Ru2B3 [P63/mmc] by DFT-LDA => near-Fermi-level density of states (DOS, window half-width ≈ 0.2 eV) 0.196 states/eV per atom
GeSi4C4Sn [P3m1] by DFT-LDA => near-Fermi-level density of states (DOS, window half-width ≈ 0.2 eV) 0.142 states/eV per atom
SnZnLa [Ima2], +1.6% axial strain along [010] at fixed cross-section by DFT (PBEsol) => near-Fermi-level density of states (DOS, window half-width ≈ 0.2 eV) 0.583 states/eV per atom
Au2Ag [P63/mmc] by DFT-LDA => near-Fermi-level density of states (DOS, window half-width ≈ 0.2 eV) 0.255 states/eV per atom